Simulation summary

Calculations on the (100) surface of MoCo3Ni4 (space group I4/mmm) (3.5 Å film) with HSE06 yield a net magnetic moment μ of 1.19 Bohr magnetons per atom.
With MS0, we obtain for tetragonal BaPd<sub>4</sub>SnP<sub>2</sub> (space group P4/mmm) a DOS within ~0.4 eV of E<sub>F</sub> of 0.545 states/eV per atom.